First-principles data

Compound; Case; Method; Remark; Transition-state level, with the zero of energy at the separated reactants [eV]; E_a from the adsorbed state [eV]
amorphous SiO2 with 4.1 OH/nm²; "reaction O-[C3H9Si]* + Si2Cl6 → O-Si(SiCl3)Cl2* + [C3H9Si]Cl at a full inhibitor layer of (dimethylamino)trimethylsilane (bound by SiMe3(NMe2) + H* → SiC3H9* + C2H7N; 2.8 per nm²), less one molecule per cell,, lateral cell area: 1.45 nm²"; optB88-vdW//r2SCAN+rVV10; "not checked against measurements; a higher saddle may lie on the way; one patch of a glass that a learned potential made; the slab has a lower form"; 1.63; 2.44